[ωB97M-V//r2SCAN+rVV10] (111) BaF₂ surface, reaction Ba* + F* + Ga(NMe2)3(g) → Ba(NMe2)* + GaF(NMe2)2(g) at a top Ba atom (originally bonded to 7 F), periodic surface cell, 1.48 nm² in area (remark: not checked against measurements): energy change on ligand uptake = 1.52 eV
[rev-vdW-DF2//r2SCAN+rVV10] β-ZrF₄(100) + 1 ZrF₄ unit, reaction Zr(HCOO)2* + F* + HCOOH(g) → Zr(HCOO)3* + HF(g) at the added Zr atom (originally bonded to 6 F), periodic surface cell, 1.54 nm² in area (remark: not checked against measurements): energy change on ligand uptake = -0.08 eV